Pt(111) with no preadsorbed species, band of the Hf-Cl stretch of Cl bonded to Hf (2 modes per cell) at the reacting site after the step HfCl4 → HfCl3* + Cl*, simulation cell of 1.1 nm² by rev-vdW-DF2 (remark: such values missed their lab check in r2SCAN+rVV10; the product may have lower forms) => intensity-weighted harmonic frequency ΣI_iω_i/ΣI_i 351 cm-1
an antiparallel bilayer of SnS2 sliding from AbC AcB to AbC BaC stacking, sites lettered from the bottom, anions in capitals by rev-vdW-DF2 (remark: not checked against measurements; this method probably binds layers somewhat too strongly) => layer-layer binding energy 16.98 meV/Å^2, sliding energy barrier 19.23 meV per unit cell, energy barrier per unit area for interlayer sliding 1.644 meV/Å^2
anatase TiO2(001) hydroxylated to 4.7 terminal OH groups/nm², surface Ti atom (bonded to 6 O; 1.4 Å below the adsorbate-free surface's top heavy atom) beside the adsorbed product of the step O-Ti(OEt)3* + H2O → O-Ti(OH)(OEt)2* + EtOH (earlier: Ti(OEt)4 monomer binds at O-H and loses OEt as EtOH), 0.78 nm⁻² coverage by r²SCAN ΔSCF on r²SCAN+rVV10 geometries (remark: its lab check passed, but had no case like this; the real surface's full reconstruction is left out; the product may have lower forms; less sure for a transition metal in a compound) => ΔBE(Ti 2p3/2) vs. the substrate peak -0.40 eV, initial-state Ti 2p3/2 chemical shift referenced to the substrate signal -0.62 eV, Ti 2p3/2 XPS shift due to final-state effects, measured from the substrate's own peak 0.22 eV
tantalum (space group P42/mnm), interstitial sulfur diffusion by PBEsol on rescaled r²SCAN geometries (remark: not checked against measurements) => migration barrier for 3D diffusion without ZPE correction 1.12 eV, activation energy for three-dimensional migration including r2SCAN zero-point energy 1.10 eV
amorphous Ga-Zn oxide (Ga:Zn = 1:1), Ga atom (bonded to 4 O at 1.81 to 1.85 Å), defect-free, quenched sample 7 by HSE06 on r²SCAN geometries (remark: such values missed their lab check; a learned potential made the glass) => ⁷¹Ga C_Q -12.2 MHz
In2O3 in the amorphous phase, O atom (of a hydroxyl; neighbours In at 2.35 Å (which has 7 O), In at 2.43 Å (5 O), In at 2.46 Å (5 O); H at 0.969 Å; 0.97 Å from the defect) at interstitial H (charge -1; as a hydroxyl; nearest metals In at 2.6 Å, In at 2.7 Å, In at 2.8 Å, In at 2.8 Å and In at 2.9 Å) by HSE06 ΔSCF on r²SCAN geometries (remark: a learned potential made the glass; metals trap two of the electrons, and in HSE06 such forms are almost never as stable as charge +1; includes a lasting rearrangement of the glass; without the cell's charged background, about 0.2 eV higher per unit of positive charge) => O 1s chemical shift in binding energy, referenced to the average of all O sites in the defect-free film 1.00 eV
heavily doped Si (Fd-3m) with Mn substituting for 1.56% of the host atoms (7.7×10²⁰ cm⁻³), neutral dopants in a periodic supercell, lattice constants fixed at the undoped r2SCAN values, -43m site symmetry, without SOC by TASK on r²SCAN geometries (remark: not checked against measurements) => calculated bandgap of the undoped material 1.024 eV
a single Al adatom on Mo(211) by transition-state theory on RPBE with r²SCAN+rVV10's prefactor (remark: the same calculation in r2SCAN+rVV10 missed its lab check on barriers; the prefactor is assumed, and may be tenfold off) => exchange frequency per pathway with a surface atom at 25 °C 6.7e-14 s⁻¹, exchange frequency per pathway with a surface atom at 100 °C 1e-08 s⁻¹, exchange frequency per pathway with a surface atom at 250 °C 0.0085 s⁻¹, exchange frequency per pathway with a surface atom at 400 °C 16 s⁻¹